Simulation summary

| formula | symmetry | case | theory | remark | transverse orbital magnetoresistance Δρ/ρ (averaged over three axes, with field times mean free path at 100 T nm) [%] | transverse orbital magnetoresistance Δρ/ρ (averaged over three axes, with field times mean free path at 1000 T nm) [%] | longitudinal orbital magnetoresistance Δρ/ρ (averaged over three axes, with field times mean free path at 100 T nm) [%] | longitudinal orbital magnetoresistance Δρ/ρ (averaged over three axes, with field times mean free path at 1000 T nm) [%] |
|---|---|---|---|---|---|---|---|---|
| inverse perovskite Ba3PbO | Pm-3m, #221 | r²SCAN geometry | r²SCAN + Boltzmann transport with a constant mean free path | not checked against measurements; without dispersion, so weakly bound layers or chains may lie too far apart; its Fermi surface is small, so slight doping could change this greatly; it has a gap, or nearly one, in some functional, so may be no metal | 19 | 470 | 3.3 | 15 |
| Ir2Si | Pnma, #62 | after r2SCAN structural relaxation, unit cell with b < a < c | LAK + Boltzmann transport with a constant mean free path | not checked against measurements | 1.5 | 39 | 0.81 | 21 |
| Hf5ZnSb3 | P63/mcm | r2SCAN structure | LAK + Boltzmann transport with a constant mean free path | not checked against measurements | 4.6 | 67 | 2.5 | 29 |
| CoPtO2 delafossite | - | r²SCAN geometry | HSE06 + Boltzmann transport with a constant mean free path | not checked against measurements | 0.18 | 14 | 0.023 | 0.69 |
| Sc4Ir7Ge6 | Im-3m | r2SCAN structure | HSE06 + Boltzmann transport with a constant mean free path | not checked against measurements | 0.39 | 20 | 0.32 | 12 |
| SrMgIn3 | I-4m2, #119 | r²SCAN geometry | HSE06 + Boltzmann transport with a constant mean free path | not checked against measurements | 1.0 | 32 | 0.29 | 9.0 |
| LuRu2Si2 | I4/mmm, #139 | r²SCAN geometry | LAK + Boltzmann transport with a constant mean free path | not checked against measurements | 0.39 | 16 | 0.16 | 7.8 |
| La4C2Br5 | Immm, #71 | structure optimized with r2SCAN, axes chosen so that c > b > a | HSE06 + Boltzmann transport with a constant mean free path | not checked against measurements; without dispersion, so weakly bound layers or chains may lie too far apart | 0.94 | 55 | 0.46 | 10 |
| Li2Ca | Fd-3m, #227 | r²SCAN geometry | r²SCAN + Boltzmann transport with a constant mean free path | not checked against measurements | 3.9 | 70 | 2.4 | 35 |
| ScPtP | Pnma, #62 | after r2SCAN structural relaxation, unit cell with b < a < c | r²SCAN + Boltzmann transport with a constant mean free path | not checked against measurements; its Fermi surface is small, so slight doping could change this greatly | 4.4 | 200 | 1.4 | 33 |
| D0a NbNi3 | - | r2SCAN-relaxed structure, a < c < b | HSE06 + Boltzmann transport with a constant mean free path | not checked against measurements | 0.91 | 30 | 0.43 | 9.8 |
| NiAs-type IrSn | P6_3/mmc, #194 | r²SCAN geometry | HSE06 + Boltzmann transport with a constant mean free path | not checked against measurements | 0.95 | 25 | 0.48 | 11 |
| Pt2Mo-type VNi2 | - | structure optimized with r2SCAN, axes chosen so that c > b > a | LAK + Boltzmann transport with a constant mean free path | not checked against measurements | 0.38 | 16 | 0.32 | 12 |
| YRuGa3 | Pm-3m | r2SCAN structure | LAK + Boltzmann transport with a constant mean free path | not checked against measurements | 2.3 | 46 | 0.83 | 11 |
| RuB2 | Pmmn, #59 | r2SCAN-relaxed structure, a < c < b | PBEsol + Boltzmann transport with a constant mean free path | not checked against measurements | 0.58 | 25 | 0.16 | 4.9 |
| Y2Ir3Si5 | Ibam, #72 | r2SCAN-relaxed structure, c < a < b | r²SCAN + SOC + Boltzmann transport with a constant mean free path | not checked against measurements | 3.5 | 90 | 1.5 | 25 |
| LiZnGe | P-6m2, #187 | r²SCAN geometry | LAK + Boltzmann transport with a constant mean free path | not checked against measurements | 1.1 | 37 | 0.28 | 7.5 |
| LaCu2Si2 | I4/mmm, #139 | r²SCAN geometry | HSE06 + Boltzmann transport with a constant mean free path | not checked against measurements | 0.87 | 25 | 0.62 | 20 |
| La2Sn5 | Cmmm, #65 | r2SCAN-relaxed structure, a < c < b | PBEsol + Boltzmann transport with a constant mean free path | not checked against measurements | 12 | 190 | 5.7 | 51 |
| ScFeB4 | Pbam | r2SCAN structure, axes c < a < b | LAK + Boltzmann transport with a constant mean free path | not checked against measurements | 1.1 | 34 | 0.33 | 7.2 |
| Zr5ZnSb3 | P63/mcm | r2SCAN structure | r²SCAN + SOC + Boltzmann transport with a constant mean free path | not checked against measurements | 4.1 | 57 | 1.5 | 18 |
| orthorhombic PtSi | Pnma | r2SCAN structure, axes b < a < c | PBEsol + Boltzmann transport with a constant mean free path | not checked against measurements; the lattice has imaginary phonons at 295 K in one or more functionals | 1.3 | 33 | 0.47 | 9.5 |
| ReGa3 | P4_2/mnm, #136 | r²SCAN geometry | HSE06 + Boltzmann transport with a constant mean free path | not checked against measurements | 1.8 | 49 | 0.98 | 24 |
| NbOsTe4 | Pmn2_1, #31 | structure optimized with r2SCAN, axes chosen so that c > b > a | r²SCAN + SOC + Boltzmann transport with a constant mean free path | not checked against measurements; without dispersion, so weakly bound layers or chains may lie too far apart | 3.7 | 110 | 1.1 | 14 |
| Sr2Pd3P3 | Immm, #71 | structure optimized with r2SCAN, axes chosen so that c > b > a | LAK + Boltzmann transport with a constant mean free path | not checked against measurements | 4.3 | 99 | 1.7 | 30 |
| Zr3O | P6_322, #182 | r²SCAN geometry | PBEsol + Boltzmann transport with a constant mean free path | not checked against measurements | 1.2 | 26 | 0.59 | 9.9 |
| LuNiPb | P-62m, #189 | r²SCAN geometry | PBEsol + Boltzmann transport with a constant mean free path | not checked against measurements | 1.1 | 37 | 0.50 | 14 |
| Zr5GeSb3 | P6_3/mcm, #193 | r²SCAN geometry | LAK + Boltzmann transport with a constant mean free path | not checked against measurements | 5.0 | 92 | 2.7 | 37 |
| AgSbTe2 | R-3m, #166 | r²SCAN geometry | LAK + Boltzmann transport with a constant mean free path | not checked against measurements; without dispersion, so weakly bound layers or chains may lie too far apart; the lattice has imaginary phonons at 295 K in one or more functionals | 3.9 | 200 | 1.8 | 41 |
| Na3Cu4S4 | Pbam, #55 | r2SCAN-relaxed structure, c < a < b | r²SCAN + Boltzmann transport with a constant mean free path | not checked against measurements | 1.3 | 46 | 0.81 | 20 |
| LuAl | Pbcm, #57 | r2SCAN-relaxed structure, c < a < b | r²SCAN + SOC + Boltzmann transport with a constant mean free path | not checked against measurements | 4.7 | 100 | 1.4 | 17 |
| Mg2Ga | P-62c, #190 | r²SCAN geometry | LAK + Boltzmann transport with a constant mean free path | not checked against measurements | 5.6 | 110 | 2.2 | 28 |